Simulation summary

PBEsol+SOC predicts that Fe5PtPdNi3(110) in P4mm (slab thickness = 3.7 Å) has an electronic DOS in a window of about ±0.2 eV centered on the Fermi energy of 1.086 states/eV per atom, a largest local spin magnetic moment μ_spin of 3.040 μ_B and a maximum absolute local orbital moment of 0.083 μ_B. r²SCAN gives a two-dimensional structure of TiTe in P4/nmm (number of layers: 4) an electronic DOS in a window of about ±0.2 eV centered on the Fermi energy of 0.684 states/eV per atom. r²SCAN predicts that TiNi3 in I4/mmm has an electronic DOS in a window of about ±0.2 eV centered on the Fermi energy of 0.716 states/eV per atom and an average Fermi velocity of 2.397 10⁵ m/s. WC predicts that the (100) surface of MnCoSn4 in I422 (12.9 Å film) has an electronic DOS in a window of about ±0.2 eV centered on the Fermi energy of 0.608 states/eV per atom, a spin polarization near the Fermi level of -21.54 % and a largest local spin magnetic moment μ_spin of 3.362 μ_B. vdW-DF2 gives Y3Bi2S in P-3m1 an electronic DOS in a window of about ±0.2 eV centered on the Fermi energy of 0.341 states/eV per atom. r²SCAN predicts that Rh2Ni3(10-11) in R-3m (slab thickness = 4.5 Å) has an electronic DOS in a window of about ±0.2 eV centered on the Fermi energy of 1.156 states/eV per atom, a spin polarization near the Fermi level of -62.67 % and a largest local spin magnetic moment μ_spin of 1.113 μ_B. r²SCAN predicts that Ni2AsSe2 in P63/mmc has an electronic DOS in a window of about ±0.2 eV centered on the Fermi energy of 0.450 states/eV per atom. HISS predicts that ordered YCuGe0.5Sn0.5(11-20) in P3m1 (slab thickness = 8.7 Å) (remark: doubtful) has an electronic DOS in a window of about ±0.2 eV centered on the Fermi energy of 0.202 states/eV per atom. HSE06 gives SrMgGa4(11-20) in P-6m2 (slab thickness = 6.6 Å) an electronic DOS in a window of about ±0.2 eV centered on the Fermi energy of 0.395 states/eV per atom. r²SCAN gives MoSi2-type Au2Al(101) (slab thickness = 9.3 Å) an electronic DOS in a window of about ±0.2 eV centered on the Fermi energy of 0.324 states/eV per atom. HSE06 gives the (11-20) surface of Mg4RhAu2Ag in R-3m (6.8 Å film) (remark: doubtful) an electronic DOS in a window of about ±0.2 eV centered on the Fermi energy of 0.344 states/eV per atom. r²SCAN gives PtAg2 in P-3m1 an electronic DOS in a window of about ±0.2 eV centered on the Fermi energy of 0.344 states/eV per atom and an average Fermi velocity of 9.293 10⁵ m/s.